Simulation summary

Compound, Space group, System, Theory, Remark, Result
GaAlN2, P3m1, -1.5% biaxial strain in the (0001) plane, PBEsol, -, out-of-plane strain normal to (0001) 0.779 %
perovskite KZnF3, Pm-3m, +1% uniaxial strain along [001], PBEsol, -, "strain energy per atom 0.329 meV atom⁻¹; σ (uniaxial, tension positive) 1.051 GPa"
BiInBr6, -, "2D slab, biaxially strained in plane by +4.8%", PBEsol, -, ionization potential (IP) 7.26 eV
Sr3VMnO8, R3m, -, SCAN, doubtful: it includes the strain energy of another functional's geometry, heat of formation -2.90 eV/atom